{"formula": "LiHfPtTl", "sg": "F-43m", "xc": "GW (G₀W₀@HSE06)", "theoretical band gap [eV]": 1.40}
{"formula": "ordered Mg₀.₆₂₅Hg₀.₃₇₅S", "sg": "P3m1, trigonal", "xc": "DFT (PBEsol)", "lowest optical phonon at the zone centre (negative if imaginary) [cm⁻¹]": 17.41}
{"formula": "HfNbN₂", "sg": "Pmmn, orthorhombic", "xc": "PET-OMat-S (machine-learned potential)", "volume [Å³/atom]": 11.4}
{"formula": "Pt₃Zn₅", "sg": "Cmmm, orthorhombic", "xc": "MACE-MPA-0 (machine-learned potential)", "volume [Å³/atom]": 14.6}